Calculated properties

amorphous 3:2:1 indium-gallium-zinc oxide, O atom (neighbours Ga at 1.86 Å (which has 4 O), Ga at 2.02 Å (5 O), In at 2.12 Å (6 O), In at 2.18 Å (6 O)), defect-free, melt-quenched sample 5; HSE06 ΔSCF on r²SCAN geometries (remark: not checked against measurements; a learned potential made the glass); O 1s core-level shift (CLS) from the mean O binding energy in the pristine film 0.42 eV
HfO₂/SiO₂ on s-Si₀.₇₅Ge₀.₂₅(001) (pseudomorphic to Si), O atom (bonded to 2 Si at 1.61 to 1.64 Å with an angle of 145°; 3.5 Å from the defect's centre; 1.0 Å into the amorphous SiO2 from the Si0.75Ge0.25/SiO2 interface at the channel's upper face) at an O vacancy with added H and OH (charge 0; 0.2 Å into the amorphous SiO2 from the Si0.75Ge0.25/SiO2 interface at the channel's upper face) in a stack; r²SCAN ΔSCF on HSE06 geometries (remark: atoms' shifts narrowly missed their lab check; one small model of the interface; the alloy is an ordered stand-in); O 1s binding energy shift with respect to the average peak position within the amorphous SiO₂ on top of the channel without the defect -0.38 eV
monoclinic ZrO2 in P21/c, La on Zr's site next to Si on Zr's site, charge -1, atom: O with 1 Si at 1.67 Å, 1 Zr at 2.15 Å and 1 La at 2.39 Å, 1.7 Å from the defect; r²SCAN ΔSCF (remark: such values missed their lab check); oxygen 1s core-electron binding energy minus its value at the same site in the defect-free lattice 0.54 eV; O 1s XPS chemical shift vs. the mean of all oxygen sites in the defect-free crystal 0.32 eV; initial-state contribution to the O 1s core-level shift relative to the same site in the perfect crystal 0.13 eV; final-state contribution to the O 1s core-level shift relative to the same site in the perfect crystal 0.41 eV
amorphous Ga-Zn mixed oxide with a molar Ga-to-Zn ratio of 1:2, O atom (neighbours Zn at 1.91 Å (which has 4 O), Zn at 1.92 Å (4 O), Zn at 1.99 Å (4 O), Zn at 2.05 Å (4 O); 3.51 Å from the defect) at an O vacancy holding one H (charge +1; as H on metal; the missing O was bonded to 1 Ga and 3 Zn; nearest metals Ga at 1.8 Å, Zn at 2.0 Å, Zn at 2.3 Å, Zn at 3.1 Å and Ga at 3.4 Å); HSE06 ΔSCF on r²SCAN geometries (remark: not checked against measurements; a learned potential made the glass; includes a lasting rearrangement of the glass; without the cell's charged background, about 0.2 eV higher per unit of positive charge); O 1s core-level shift (CLS) from the mean O binding energy in the pristine film -0.03 eV
a-HfO₂-coated a-InGaZnO₄, O atom (bonded to 3 Hf at 2.06 to 2.56 Å and 1 Zn at 2.13 Å; 2.2 Å from the defect's centre; 1.6 Å into the amorphous HfO2 from the interface) at an O vacancy (charge +2; 3.3 Å into the amorphous HfO2 from the interface) in a stack; r²SCAN ΔSCF on HSE06 geometries (remark: atoms' shifts narrowly missed their lab check; one small model of the interface); O 1s binding energy shift relative to the average inside the defect-free amorphous HfO₂ 0.52 eV
amorphous In-Zn mixed oxide with a molar In-to-Zn ratio of 5:1, O atom (neighbours In at 2.09 Å (which has 5 O), In at 2.11 Å (6 O), In at 2.17 Å (6 O), In at 2.40 Å (7 O); 3.95 Å from the defect) at interstitial H (charge -1; as H on metal; nearest metals In at 1.8 Å, In at 1.9 Å, Zn at 2.2 Å, Zn at 3.5 Å and In at 3.5 Å); HSE06 ΔSCF on r²SCAN geometries (remark: not checked against measurements; a learned potential made the glass; usually not the lowest form at this charge; without the cell's charged background, about 0.2 eV higher per unit of positive charge); O 1s core-level shift (CLS) from the mean O binding energy in the pristine film -0.46 eV
amorphous In-Ga-Zn oxide (In:Ga:Zn = 2:3:1), O atom (neighbours Ga at 1.86 Å (which has 5 O), Zn at 2.03 Å (5 O), In at 2.10 Å (6 O); 2.85 Å from the defect) at interstitial H (charge -1; as H on metal; nearest metals Zn at 1.7 Å, Zn at 2.0 Å, In at 2.4 Å, In at 2.8 Å and Ga at 3.6 Å); LAK ΔSCF on r²SCAN geometries (remark: not checked against measurements; a learned potential made the glass; usually not the lowest form at this charge; includes a lasting rearrangement of the glass; without the cell's charged background, about 0.2 eV higher per unit of positive charge); O 1s core-level shift (CLS) from the mean O binding energy in the pristine film -1.15 eV
HfO₂ (amorphous, 6.7 surface OH per nm²), O atom (in CH4AlO; bonded to H and Al, and to Hf of the surface; accepting an H bond from O, donating an H bond to O) of the adsorbed product of the step O-AlMe2* + H2O → O-AlMe(OH)* + CH4 (earlier: AlMe3 monomer binds at O-H and loses Me as CH4), at a coverage of 0.84/nm²; PBEsol ΔSCF on r²SCAN+rVV10 geometries (remark: not checked against measurements; one small patch, and a learned potential made the glass; the product may have lower forms); O 1s CLS relative to O coordinated to 2 H in an isolated H₂O molecule -3.43 eV
HZO (HfZrO₄) in Pc, #7, pair made of Ga replacing Hf and Ta replacing Hf (Ga_{Hf}–Ta_{Hf}), polar orthorhombic phase, Hf and Zr in alternate (001) planes, charge 0, atom: O with 1 Ga at 2.06 Å, 2 Zr at 2.17 to 2.36 Å and 1 Ta at 2.21 Å, 2.1 Å from the defect; PBEsol ΔSCF on r²SCAN geometries (remark: such values missed their lab check); oxygen 1s core-electron binding energy minus its value at the same site in the defect-free lattice -0.14 eV; O 1s XPS chemical shift vs. the mean of all oxygen sites in the defect-free crystal 0.08 eV
α-Al2O3 in R-3c, Ga on Al's site next to Ge on Al's site, charge +1, atom: O with 2 Al at 1.87 to 1.89 Å, 1 Ge at 1.95 Å and 1 Ga at 2.10 Å, 2.0 Å from the defect; PBEsol ΔSCF on r²SCAN geometries (remark: such values missed their lab check); O 1s core-level shift relative to the perfect crystal 0.56 eV
clean β-Si₃N₄(10-10) surface, O atom (bonded to H and C) of intact adsorbed acetic acid, at a coverage of 0.76/nm²; r²SCAN ΔSCF on r²SCAN+rVV10 geometries (remark: not checked against measurements; at best metastable, as a reacted form is lower; a bond of the surface opens); O 1s binding energy shift relative to O bonded to H and C in gas-phase AcOH -2.07 eV; initial-state contribution to the O 1s XPS shift relative to O bonded to H and C in the isolated AcOH molecule -0.62 eV; core-hole screening contribution to the O 1s binding-energy shift relative to O bonded to H and C in gaseous AcOH -1.45 eV
amorphous In-Ga-Zn oxide (In:Ga:Zn = 2:1:3), O atom (neighbours Zn at 1.90 Å (which has 4 O), In at 2.08 Å (5 O), In at 2.15 Å (6 O), In at 2.28 Å (6 O)), defect-free, quenched sample 3; LAK ΔSCF on r²SCAN geometries (remark: not checked against measurements; a learned potential made the glass); O 1s core-level shift (CLS) from the mean O binding energy in the pristine film -0.06 eV
a-HfO₂-coated a-SiO₂, O atom (bonded to 1 Si at 1.62 Å and 1 Hf at 1.96 Å with an angle of 141°; 3.8 Å from the defect's centre; 0.7 Å into the amorphous SiO2 from the interface) at interstitial O (charge -2; 1.1 Å into the amorphous HfO2 from the interface) in a stack; HSE06 ΔSCF (remark: atoms' shifts narrowly missed their lab check; one small model of the interface); O 1s CLS vs. the same atom with the defect absent -0.61 eV
a-Al₂O₃-coated a-SiO₂, O atom (bonded to 1 H at 0.99 Å and 2 Al at 1.82 to 1.83 Å; bonded to the added H; 4.6 Å into the amorphous Al2O3 from the interface) at an O vacancy with added 2 H (charge +2; 3.0 Å into the amorphous Al2O3 from the interface) in a stack; HSE06 ΔSCF (remark: atoms' shifts narrowly missed their lab check; one small model of the interface); O 1s binding energy shift relative to the average inside the defect-free amorphous Al₂O₃ 3.46 eV
Si4O5N2 on Si(001), O atom (bonded to 2 Si at 1.61 to 1.65 Å with an angle of 153°; 2.4 Å from the defect's centre; 0.3 Å into the amorphous Si4O5N2 from the interface) at interstitial H (charge -1; 1.0 Å into the Si from the interface) in a stack; PBEsol ΔSCF on HSE06 geometries (remark: atoms' shifts narrowly missed their lab check; one small model of the interface; a bond of the stack has broken); O 1s binding energy shift relative to the average inside the defect-free amorphous Si₄O₅N₂ -1.17 eV; oxygen 1s chemical shift excluding final-state screening, referred to the average photoemission line inside the amorphous Si₄O₅N₂ film without the defect -0.39 eV; screening contribution to the O 1s binding-energy shift with respect to the average inside the a-Si₄O₅N₂ without the defect -0.78 eV
bare (101) surface of anatase TiO₂, O atom (bonded to H and O, and to Ti of the surface; donating an H bond to O) of intact adsorbed H2O2, at a coverage of 0.86/nm²; HSE06 ΔSCF on r²SCAN+rVV10 geometries (remark: not checked against measurements; less sure, as electrons probably drifted into a level that the hole pulls down); O 1s core-level shift (CLS) referenced to the O with H and O as bonded neighbors in isolated gas-phase H₂O₂ -0.91 eV
amorphous In-Ga oxide (In:Ga = 2:1), O atom (neighbours In at 2.05 Å (which has 4 O), Ga at 2.16 Å (5 O), In at 2.19 Å (5 O), In at 2.53 Å (6 O)), defect-free, quenched sample 6; r²SCAN ΔSCF (remark: not checked against measurements; a learned potential made the glass); O 1s core-level shift (CLS) from the mean O binding energy in the pristine film 0.09 eV
uncovered (0001) face of cobalt, O atom (bonded to C, and to 3 Co of the surface) of intact adsorbed CF3COOH, at a coverage of 1.19/nm²; PBEsol ΔSCF on r²SCAN+rVV10 geometries (remark: not checked against measurements); O 1s binding energy shift relative to O bonded to C in gas-phase CF₃COOH (work function of the adsorbate-free surface added) -3.06 eV
amorphous In-Ga mixed oxide with a molar In-to-Ga ratio of 1:1, O atom (neighbours Ga at 1.85 Å (which has 4 O), In at 2.00 Å (5 O), In at 2.03 Å (5 O); 2.68 Å from the defect) at an O vacancy holding one H (charge +1; as H on metal; the missing O was bonded to 3 In and 1 Ga; nearest metals Ga at 1.9 Å, In at 2.3 Å, In at 2.6 Å, In at 2.7 Å and Ga at 3.6 Å); LAK ΔSCF on r²SCAN geometries (remark: not checked against measurements; a learned potential made the glass; without the cell's charged background, about 0.2 eV higher per unit of positive charge); O 1s core-level shift (CLS) from the mean O binding energy in the pristine film 0.38 eV
amorphous In-Ga mixed oxide with a molar In-to-Ga ratio of 1:2, O atom (neighbours Ga at 1.88 Å (which has 4 O), Ga at 1.93 Å (4 O), In at 2.12 Å (6 O); 2.1 Å from the defect) at an O vacancy (charge +2; the missing O was bonded to 3 In and 1 Ga; nearest metals Ga at 2.3 Å, In at 2.3 Å, In at 2.4 Å, In at 2.7 Å and Ga at 2.9 Å); LAK ΔSCF on r²SCAN geometries (remark: not checked against measurements; a learned potential made the glass; without the cell's charged background, about 0.2 eV higher per unit of positive charge); O 1s core-level shift (CLS) from the mean O binding energy in the pristine film 0.62 eV
orthorhombic HfO2(100) on amorphous Al2O3, O atom (bonded to 3 Al at 1.77 to 1.78 Å; 3.8 Å into the amorphous Al2O3 from the interface) in a stack; HSE06 ΔSCF (remark: atoms' shifts narrowly missed their lab check; one small model of the interface); oxygen 1s binding energy minus its average over the interior of the amorphous Al₂O₃ layer 0.57 eV
glassy In₂O₃, O atom (of a hydroxyl; neighbours In at 2.15 Å (which has 5 O), In at 2.17 Å (5 O), In at 2.52 Å (6 O); H at 0.989 Å; 0.99 Å from the defect) at an O vacancy holding two H (charge +2; as one H on metal and a hydroxyl; the missing O was bonded to 4 In; nearest metals In at 2.0 Å, In at 2.3 Å, In at 2.4 Å, In at 2.9 Å and In at 4.0 Å); LAK ΔSCF on r²SCAN geometries (remark: a learned potential made the glass; without the cell's charged background, about 0.2 eV higher per unit of positive charge); O 1s core-level shift (CLS) from the mean O binding energy in the pristine film 1.63 eV
rhombohedral lanthanum aluminate in R-3c, #167, pair made of F replacing O and an Al vacancy defect (F_{O}–Vac_{Al}), charge -2, atom: O with 1 Al at 1.81 Å and 4 La at 2.39 to 2.75 Å, 2.1 Å from the defect; PBEsol ΔSCF on r²SCAN geometries (remark: such values missed their lab check); O 1s core-level shift relative to the perfect crystal -1.04 eV
A-type lanthanum oxide, Cu replacing La (Cu_{La}), charge 0, atom: O with 1 Cu at 1.90 Å and 5 La at 2.67 to 3.25 Å, 1.9 Å from the defect; HSE06 ΔSCF on r²SCAN geometries (remark: such values missed their lab check); oxygen 1s core-electron binding energy minus its value at the same site in the defect-free lattice 0.69 eV; O 1s XPS chemical shift vs. the mean of all oxygen sites in the defect-free crystal 0.42 eV
amorphous 4:1:1 indium-gallium-zinc oxide, O atom (of a hydroxyl; neighbours In at 2.04 Å (which has 6 O), In at 2.10 Å (6 O); H at 1.025 Å; 1.02 Å from the defect) at interstitial H (charge -1; as a hydroxyl; nearest metals Zn at 2.5 Å, In at 2.5 Å, In at 2.7 Å, In at 2.8 Å and In at 3.0 Å); r²SCAN ΔSCF (remark: a learned potential made the glass; metals trap two of the electrons, and in HSE06 such forms are almost never as stable as charge +1; includes a lasting rearrangement of the glass; without the cell's charged background, about 0.2 eV higher per unit of positive charge); O 1s core-level shift (CLS) from the mean O binding energy in the pristine film 0.46 eV
HfO₂/SiO₂ on s-Si₀.₅Ge₀.₅(001) (pseudomorphic to Si), O atom (bonded to 2 Si at 1.62 to 1.64 Å with an angle of 150°; 2.0 Å from the defect's centre; at the Si0.5Ge0.5/SiO2 interface at the channel's lower face) at a Si dangling bond (backed by one Ge, one O and one Si) with added F (charge 0; 0.2 Å into the amorphous SiO2 from the Si0.5Ge0.5/SiO2 interface at the channel's lower face) in a stack; PBEsol ΔSCF on HSE06 geometries (remark: atoms' shifts narrowly missed their lab check; one small model of the interface; the alloy is an ordered stand-in); O 1s binding energy shift with respect to the average peak position within the amorphous SiO₂ on top of the channel without the defect -1.08 eV; initial-state part of the O 1s CLS referenced to the defect-free amorphous SiO₂ mean line on the channel's upper face -0.06 eV; final-state (core-hole screening) term of the O 1s binding-energy shift relative to the average line in the amorphous SiO₂ on the channel's top face without the defect -1.02 eV
amorphous 10:1:1 indium-gallium-zinc oxide, O atom (neighbours In at 2.04 Å (which has 6 O), In at 2.12 Å (6 O), In at 2.13 Å (6 O); 3.47 Å from the defect) at an O vacancy holding one H (charge +1; as H on metal; the missing O was bonded to 4 In; nearest metals In at 2.0 Å, In at 2.5 Å, In at 2.6 Å, In at 3.4 Å and In at 4.2 Å); LAK ΔSCF on r²SCAN geometries (remark: not checked against measurements; a learned potential made the glass; without the cell's charged background, about 0.2 eV higher per unit of positive charge); O 1s core-level shift (CLS) from the mean O binding energy in the pristine film -0.46 eV
Si(001) with an overlayer of SiO₂, O atom (bonded to 2 Si at 1.60 to 1.67 Å with an angle of 156°; 3.5 Å from the defect's centre; 0.4 Å into the amorphous SiO2 from the interface) at a Si dangling bond (backed by three Si) (charge -1; 0.5 Å into the Si from the interface) in a stack; r²SCAN ΔSCF on HSE06 geometries (remark: atoms' shifts narrowly missed their lab check; one small model of the interface); O 1s CLS vs. the same atom with the defect absent -0.58 eV
a-HfO₂-coated a-InGa₃Zn₂O₈, O atom (bonded to 1 Zn at 1.98 Å and 2 Hf at 1.98 to 2.08 Å; 2.8 Å from the defect's centre; 1.0 Å into the amorphous HfO2 from the interface) at an O vacancy with added 2 F (charge 0; 1.4 Å into the amorphous InGa3Zn2O8 from the interface) in a stack; PBEsol ΔSCF on HSE06 geometries (remark: atoms' shifts narrowly missed their lab check; one small model of the interface; includes a wider rearrangement of the stack); O 1s binding energy shift relative to the average inside the defect-free amorphous HfO₂ -0.01 eV; oxygen 1s chemical shift excluding final-state screening, referred to the average photoemission line inside the amorphous HfO₂ film without the defect -0.03 eV; screening contribution to the O 1s binding-energy shift with respect to the average inside the a-HfO₂ without the defect 0.02 eV
beta-Ga2O3 in C2/m, Hg on Ga's site, charge -1, on the Ga site with 6 O at 1.94 to 2.07 Å, atom: O with 2 Ga at 1.80 Å and 1 Hg at 2.19 Å, 2.2 Å from the defect; HSE06 ΔSCF on r²SCAN geometries (remark: such values missed their lab check); oxygen 1s core-electron binding energy minus its value at the same site in the defect-free lattice -1.00 eV; O 1s XPS chemical shift vs. the mean of all oxygen sites in the defect-free crystal -0.87 eV
a-ZrO₂-coated a-Al₂O₃, O atom (bonded to 3 Zr at 2.05 to 2.11 Å; 2.3 Å from the defect's centre; 1.6 Å into the amorphous ZrO2 from the interface) at an O vacancy (charge -1; spin moment 1 μB; 1.9 Å into the amorphous ZrO2 from the interface) in a stack; PBEsol ΔSCF on HSE06 geometries (remark: atoms' shifts narrowly missed their lab check; one small model of the interface; the mean of any spin-split line); O 1s binding energy shift relative to the average inside the defect-free amorphous ZrO₂ 0.04 eV
amorphous In-Ga-Zn oxide (In:Ga:Zn = 2:1:1), O atom (neighbours Ga at 1.91 Å (which has 5 O), Ga at 2.02 Å (4 O), In at 2.12 Å (6 O), In at 2.43 Å (7 O); 2.51 Å from the defect) at an O vacancy with one H 2.1 Å away (charge -1; as H on metal; the missing O was bonded to 2 Ga and 1 Zn; the metals nearest to the vacant site are Ga at 1.6 Å, Zn at 1.9 Å, Ga at 1.9 Å, Ga at 2.7 Å and Zn at 3.4 Å); LAK ΔSCF on r²SCAN geometries (remark: not checked against measurements; a learned potential made the glass; it may ionize in a larger cell; metals trap two of the electrons, and in HSE06 such forms are almost never as stable as charge +1; without the cell's charged background, about 0.2 eV higher per unit of positive charge); O 1s core-level shift (CLS) from the mean O binding energy in the pristine film 0.06 eV